AlGaPAs [R3m] by PBEsol0 (remark: doubtful: it includes the strain energy of another functional's geometry) → ΔH_mix relative to Al2PAs (R3m) and Ga2PAs (R3m) 9.408 meV/atom
Ga4Al2P3As3 [No. 1] by PBEsol+D3 (remark: doubtful: it includes the strain energy of another functional's geometry) → ΔH_mix relative to Al2PAs (R3m) and Ga2PAs (R3m) 2.767 meV/atom